{"compound": "Al₂B₃N₄P", "space_group": "Cm", "system": "at 4.5 GPa", "method": "rev-vdW-DF2", "longest B–neighbour distance in the first coordination sphere [Å]": 1.404, "relative volume change [%]": -5.900}
{"compound": "AlBP₂", "space_group": "C2/m", "system": "+2% uniaxial strain along [010]", "method": "rev-vdW-DF2", "longest B–neighbour distance in the first coordination sphere [Å]": 2.129, "strain averaged over the two transverse directions [%]": -0.309}
{"compound": "AlB₃N₂As₂", "space_group": "Pmm2", "method": "rev-vdW-DF2", "longest B–neighbour distance in the first coordination sphere [Å]": 1.721}
{"compound": "B₂NP", "space_group": "Cmm2", "method": "r2SCAN+D3(BJ)", "longest B–neighbour distance in the first coordination sphere [Å]": 1.550}